Computed values

* cubic MgIr8Al7 (Pm-3m), spin-orbit: if heavy: the bands' velocities (r2SCAN, with PBEsol's spin-orbit correction) ħω_p (r²SCAN) 4.44 eV
* rhombohedral Y3Te4 (R-3m), spin-orbit: if heavy: the bands' velocities (r2SCAN, with PBEsol's spin-orbit correction) ħω_p (r²SCAN) 2.35 eV